Q: What does DFT-PBEsol give for vanadium on the molybdenum site in gamma-Na2MoO4 (1 in 4)?
A: The net spin magnetisation per cell is 1 μB and the max. atomic spin moment ms is 0.212 μB.

Task: estimate the r2SCAN+rVV10 result for the neutral point defect H_i in BaTiO3 (C2/m) (30-atom cell).
Answer: net spin magnetisation per cell 1 μB and max. atomic spin moment ms 0.480 μB

Q: What does r2SCAN+rVV10 give for the neutral point defect V_Ti in TiSi4C5 (Imm2) (50-atom cell)?
A: The net spin magnetisation per cell is 2 μB and the max. atomic spin moment ms is 0.481 μB.

Q: What does AM05 give for the point defect Rh_Si (site 1 of 2) in β-B3Si (1 in 8) (remark: doubtful: the moment doesn't fit the electron count, so bands are partly filled on this k-mesh)?
A: The net spin magnetisation per cell is 0.542 μB and the max. atomic spin moment ms is 0.204 μB.

Q: What does DFT-r2SCAN give for Au substituting for Al in AlN (F-43m) (1 in 16)?
A: The net spin magnetisation per cell is 2 μB and the max. atomic spin moment ms is 0.436 μB.

Task: estimate the AM05 result for the point defect C_N (next to 3 Ga and 1 Sc) in ScIn2Ga3N6 (P3m1) (1 in 24).
Answer: net spin magnetisation per cell 1 μB and max. atomic spin moment ms 0.492 μB

Q: What does AM05 give for Se substituting for Cl in LiBaInCl6 (P312) (5.56% Se)?
A: The net spin magnetisation per cell is 1 μB and the max. atomic spin moment ms is 0.536 μB.

Task: estimate the DFT-HSE06 result for Si substituting for B in Li2AlBS4 (I-4) (1 in 8) (remark: doubtful).
Answer: net spin magnetisation per cell 1 μB

Task: estimate the TASK result for the point defect Ni_N in pyrite-type GeN2 (1 in 16).
Answer: net spin magnetisation per cell 0.998 μB and max. atomic spin moment ms 0.534 μB

Q: What does r2SCAN+D3(BJ)-ATM give for the neutral point defect V_Sn in MgZn3Sn2O8 (C2/m) (28-atom cell)?
A: The net spin magnetisation per cell is 4 μB and the max. atomic spin moment ms is 0.796 μB.

Q: What does DFT-PBEsol give for the neutral point defect V_Cs (11-fold site) in Cs3MnI5 (I4/mcm) (36-atom cell)?
A: The net spin magnetisation per cell is 19 μB and the max. atomic spin moment ms is 4.217 μB.

Q: What does rVV10 give for the point defect Cd_Ga (site 2 of 2) in GaSH (P1) (1 in 8) (remark: doubtful: the moment doesn't fit the electron count, so bands are partly filled on this k-mesh)?
A: The net spin magnetisation per cell is 0.889 μB and the max. atomic spin moment ms is 0.083 μB.

Task: estimate the SCAN+rVV10 result for the neutral point defect V_Al in In2AlN3 (P63mc) (48-atom cell).
Answer: net spin magnetisation per cell 3 μB and max. atomic spin moment ms 0.577 μB

Q: What does DFT-PBEsol give for the point defect Cd_Tl in Tl2ZrF6 (P-3m1) (1 in 6)?
A: The net spin magnetisation per cell is 1 μB and the max. atomic spin moment ms is 0.266 μB.

Task: estimate the DFT-PBEsol result for the neutral point defect V_Te (site 1 of 6) in WMo3S2Te6 (Cm) (24-atom cell) (remark: doubtful).
Answer: net spin magnetisation per cell 0.000 μB and max. atomic spin moment ms 0.000 μB

Task: estimate the DFT-r2SCAN result for the neutral point defect V_Cl (site 1 of 2) in Na2SrSnCl6 (R3) (30-atom cell).
Answer: net spin magnetisation per cell 1 μB and max. atomic spin moment ms 0.303 μB

Q: What does DFT-PBEsol give for the neutral point defect V_Te (site 2 of 2) in Pb8S3SeTe4 (R-3m) (32-atom cell) (remark: doubtful)?
A: The net spin magnetisation per cell is 0.181 μB and the max. atomic spin moment ms is 0.013 μB.

Q: What does rVV10 give for the point defect P_Se (site 1 of 4) in In3Se2S (P3m1) (1 in 12) (remark: doubtful)?
A: The net spin magnetisation per cell is 0.333 μB and the max. atomic spin moment ms is 0.067 μB.

Task: estimate the WC result for the point defect Cu_Mn in Mn2Cr3GaS8 (R-3m) (1 in 4) (remark: doubtful: the moment doesn't fit the electron count, so bands are partly filled on this k-mesh).
Answer: net spin magnetisation per cell 3.45 μB and max. atomic spin moment ms 4.279 μB

Task: estimate the DFT-PBEsol result for a neutral In vacancy (site 5 of 8) in In8P3As5 (R3m) (48-atom cell) (remark: doubtful: the moment doesn't fit the electron count, so bands are partly filled on this k-mesh).
Answer: net spin magnetisation per cell 0.683 μB and max. atomic spin moment ms 0.115 μB

Q: What does DFT-PBEsol give for the point defect Ag_Mg in MgCdZnO3 (C2/m) (1 in 6)?
A: The net spin magnetisation per cell is 1 μB and the max. atomic spin moment ms is 0.402 μB.

Task: estimate the DFT (LDA) result for the point defect As_O in B3 ZnO (1 in 16).
Answer: net spin magnetisation per cell 0.994 μB and max. atomic spin moment ms 0.193 μB

Q: What does DFT-PBEsol give for the neutral point defect V_Cr in CrPt6Au (P4/mmm) (32-atom cell) (remark: doubtful)?
A: The net spin magnetisation per cell is 5.639 μB.

Task: estimate the DFT-PBEsol result for the point defect P_S in LiAuS2 (C2/m) (12.5% P) (remark: doubtful: the moment doesn't fit the electron count, so bands are partly filled on this k-mesh).
Answer: net spin magnetisation per cell 0.593 μB and max. atomic spin moment ms 0.140 μB